- Fe1 K2 Li1 O4 (C2): r2SCAN mean atomic volume 14.5 Å^3/atom
- Cr2 O5 Te1 (P2_1/m): r²SCAN+U mean atomic volume 12.5 Å^3/atom